First-principles data

Task: estimate the r2SCAN+rVV10 result for trigonal ordered Mg2.5Zn0.5As2 (space group P3m1, no. 156).
Answer: crystallographic density Dx 3.96 g cm⁻³ and atomization energy per atom 2.98 eV atom⁻¹

Q: What does r2SCAN+rVV10 give for tetragonal Sn2CsBr4Cl (space group I4/mcm, no. 140)?
A: The crystallographic density Dx is 4.62 g cm⁻³, the E_hull (compound itself excluded from the hull) is 1 meV atom⁻¹ and the atomization energy per atom is 3.12 eV atom⁻¹.

Task: estimate the GGA-PBE result for Ta6Os3Cu (space group P4/mmm).
Answer: crystallographic density Dx 17.40 g cm⁻³, E_hull (compound itself excluded from the hull) 110 meV atom⁻¹, atomization energy per atom 7.94 eV atom⁻¹ and N(EF) 0.67 per eV per atom

Task: estimate the GGA-PBE result for triclinic Bi2Si2O7 (space group P-1, no. 2).
Answer: crystallographic density Dx 6.23 g cm⁻³, E_hull (compound itself excluded from the hull) 35 meV atom⁻¹ and atomization energy per atom 5.35 eV atom⁻¹